r²SCAN gives Sr$_{10}$O(PO$_4$)$_6$ (P3, #143) a density ρ of 4.06 g/cm^3.
r²SCAN+rVV10 gives TlHg2Cl4 (P1) a calculated smallest same-k valence-to-conduction gap with SOC of 2.54 eV.
HSE06 gives C4H8Br4Si (P-421c) a calculated smallest valence-to-conduction band separation at the same k-point of 5.51 eV and a calculated E$_g$^SOC of 5.43 eV.
r²SCAN gives Ni5Cu3Zn3 (P1) a G of 65.0 GPa, an E of 173 GPa, a negative ratio of transverse to axial strain of 0.33, a density ρ of 9.05 g/cm^3, a bulk modulus of elasticity of 174 GPa and a universal elastic anisotropy (A$_U$) of 1.6.
r²SCAN gives the Mg-Ru-Rh-Sn compound MgRuRhSn (F$\bar{4}$3m, #216) (remark: metallic, and in good metals electrons carry most of the heat) a K/μ of 1.76, a longitudinal speed of sound of 5.70 km s⁻¹, a transverse speed of sound of 3.25 km s⁻¹, an average sound speed v$_{avg}$ of 3.61 km s⁻¹, a Debye temperature T$_D$ of 431 K and a minimal lattice thermal conductivity (k$_{min}$) of 1.1 W/m·K.
r²SCAN+rVV10 gives C18H12O14Y2 (P-1) an O 2p electron count per atom (filled states) of 4.7 and a VBM-referenced center of mass of the occupied O 2p partial DOS of -3.31 eV.
r²SCAN gives Tl2(IO3)3 (P-1) an E$_{form}$ of -0.49 eV per atom.
r²SCAN gives the Ca-Ag-Zn compound CaAg$_2$Zn$_4$ (I4/mmm, #139) a ρλ product along the least favorable axis of 15.5 ×10⁻¹⁶ Ω m².
r²SCAN predicts that Nb5Se8 (P63/mmc) has an electronic density of states at the Fermi level N(E$_F$) of 0.34 per eV per atom.
r²SCAN predicts that CuGa5S8 (C2) has an E(VB) − E(VB−1) of 0.02 eV.
r²SCAN+rVV10 gives C$_{18}$H$_{14}$ClP (P$\bar{1}$, #2) a conduction-band effective mass at 20° from [1$\bar{1}$1] of 3.0 mₑ, a conduction-band effective mass at 20° from [111] of 5.0 mₑ and a conduction-band effective mass at 18° from [11$\bar{1}$] of 5.9 mₑ.
r²SCAN predicts that the lanthanum iron phosphide LaFe$_5$P$_3$ (Cmcm, #63) has a La-site V$_{zz}$ of -2.68 ×10²¹ V/m², a η of the EFG at La of 0.15, a magnitude of the La quadrupole coupling constant of 13.4 MHz and a position of the highest-frequency peak in the lanthanum NQR spectrum of 2.86 MHz.
r²SCAN gives Ti$_2$NH (P3m1, #156) a small-sphere absorption in water over the 400–700 nm range of 17 μm²/μm³ and a small-sphere absorption in water over the 700–1350 nm range of 4.9 μm²/μm³.
r²SCAN gives LiC$_2$HO$_4$·H$_2$O (P1, #1) a stiffness coefficient c$_{45}$ of -5.3 GPa, a stiffness coefficient c$_{46}$ of -2.5 GPa and a stiffness coefficient c$_{56}$ of 1.3 GPa.
r²SCAN predicts that copper iron selenide (P$\bar{4}$2m, #111) has a basal-plane hole effective mass of 0.75 mₑ and an effective hole mass along the crystallographic c axis of 0.61 mₑ.
r²SCAN+rVV10 gives the potassium protactinium uranium selenide K$_2$PaUSe$_4$ (P2/m, #10) a ħω_p of 1.06 eV, a v$_F$,rms of 1.92 ×10⁵ m/s, a product of resistivity and mean free path of 90.3 ×10⁻¹⁶ Ω m², a lowest plasma frequency ω$_p$ of 0.13 eV, a maximum plasma energy ħω_p of 1.36 eV and a ρλ product along the best axis of 55.1 ×10⁻¹⁶ Ω m².
r²SCAN+rVV10 predicts that the calcium magnesium selenide Ca$_5$MgSe$_6$ (C2/m, #12) has an electron DOS effective mass of 1.0 mₑ, a N$_c$ at 300 K of 2.5e+19 cm^-3, an energy offset of the second conduction band from the first of 0.62 eV, a hole effective mass m$_p$* of 0.81 mₑ, a hole density-of-states effective mass of 1.3 mₑ and an effective density of states at the valence band edge at 300 K of 3.8e+19 cm^-3.
r²SCAN predicts that the Hf-Fe-Rh compound Hf$_2$FeRh (P4/mmm, #123) has a mean net atomic charge of Hf from Bader analysis of 1.42 e, a mean net atomic charge of Fe from Bader analysis of -1.25 e and a mean net atomic charge of Rh from Bader analysis of -1.59 e.
r²SCAN+rVV10 predicts that the strontium bismuth gallium selenide Sr$_2$BiGaSe$_5$ (Cmc2$_1$, #36) has a K/μ of 1.97, a longitudinal speed of sound of 3.62 km s⁻¹, a transverse speed of sound of 1.99 km s⁻¹, an average sound speed v$_{avg}$ of 2.22 km s⁻¹, a Debye temperature T$_D$ of 220 K and a minimal lattice thermal conductivity (k$_{min}$) of 0.47 W/m·K.
r²SCAN predicts that the La-Pt-Zn compound La$_2$PtZn$_7$ (P$\bar{4}$m2, #115) has a V/N of 19.3 Å³/atom.
r²SCAN gives the rubidium erbium molybdenum oxide Rb$_5$ErMo$_4$O$_{16}$ (P2/c, #13) a m$_e$* along c of 9.2 mₑ and an effective electron mass along a* of 23 mₑ.
r²SCAN+rVV10 gives francium chloride (Pm$\bar{3}$m, #221) a CBM effective mass of 0.30 mₑ.
r²SCAN+rVV10 gives CsNbBr$_3$Cl$_3$ (R3m, #160) a distance to the convex hull of 37 meV/atom, a crystal binding energy relative to isolated atoms of 3.55 eV per atom and a density ρ of 3.40 g/cm^3.
r²SCAN+rVV10 predicts that the niobium selenide Nb$_2$Se$_3$ (P2$_1$/m, #11) has a ħω_p of 1.56 eV, a v$_F$,rms of 2.50 ×10⁵ m/s, a product of resistivity and mean free path of 53.7 ×10⁻¹⁶ Ω m², a lowest plasma frequency ω$_p$ of 0.96 eV, a maximum plasma energy ħω_p of 1.93 eV and a ρλ product along the best axis of 37.2 ×10⁻¹⁶ Ω m².